Computed values

DFT (PBEsol) gives rhombohedral Lu3InS6 (#146) a C13 of 59.75 GPa, a C33 of 109.6 GPa, a C44 of 30.14 GPa, a Poisson's ratio from the Hill-averaged bulk and shear moduli of 0.346, a longitudinal sound velocity vl (polycrystalline) of 4.394 km s⁻¹ and a shear sound speed (polycrystalline) of 2.132 km s⁻¹.

DFT (PBEsol) gives Cs2AgCl (P4/mmm) a C13 of 8.40 GPa, a C33 of 28.34 GPa, a C44 of 9.18 GPa, a Poisson's ratio from the Hill-averaged bulk and shear moduli of 0.238, a longitudinal sound velocity vl (polycrystalline) of 2.361 km s⁻¹ and a shear sound speed (polycrystalline) of 1.383 km s⁻¹.

hybrid DFT (HSE06) gives tetragonal Zr2TaRh (#123) a C13 of 122.0 GPa, a C33 of 210.6 GPa, a C44 of 76.43 GPa, a Poisson's ratio from the Hill-averaged bulk and shear moduli of 0.326, a longitudinal sound velocity vl (polycrystalline) of 4.888 km s⁻¹ and a shear sound speed (polycrystalline) of 2.486 km s⁻¹.

DFT (r2SCAN) predicts that tetragonal aluminum monoxycarbide (#122) has a C13 of 124.2 GPa, a C33 of 283.9 GPa, a C44 of 135.8 GPa and a Poisson's ratio from the Hill-averaged bulk and shear moduli of 0.273.

DFT (PBEsol) gives LiBa2CuAs2 (P-6m2) a C13 of 28.62 GPa, a C33 of 75.77 GPa, a C44 of 33.12 GPa, a Poisson's ratio from the Hill-averaged bulk and shear moduli of 0.222, a longitudinal sound velocity vl (polycrystalline) of 4.115 km s⁻¹ and a shear sound speed (polycrystalline) of 2.461 km s⁻¹.

DFT (PBEsol) gives trigonal Mg3CdO4 (#156) a C13 of 79.41 GPa, a C33 of 200.2 GPa, a C44 of 29.09 GPa, a Poisson's ratio from the Hill-averaged bulk and shear moduli of 0.358, a longitudinal sound velocity vl (polycrystalline) of 6.316 km s⁻¹ and a shear sound speed (polycrystalline) of 2.968 km s⁻¹.

DFT (PBEsol) predicts that trigonal MgHgZn2S4 (#156) has a C13 of 46.14 GPa, a C33 of 125.1 GPa, a C44 of 17.33 GPa, a Poisson's ratio from the Hill-averaged bulk and shear moduli of 0.350, a longitudinal sound velocity vl (polycrystalline) of 4.528 km s⁻¹ and a shear sound speed (polycrystalline) of 2.174 km s⁻¹.

DFT (PBEsol) predicts that rhombohedral YScIn2N4 (#166) has a C13 of 98.51 GPa, a C33 of 327.9 GPa, a C44 of 76.83 GPa, a Poisson's ratio from the Hill-averaged bulk and shear moduli of 0.276, a longitudinal sound velocity vl (polycrystalline) of 6.731 km s⁻¹ and a shear sound speed (polycrystalline) of 3.744 km s⁻¹.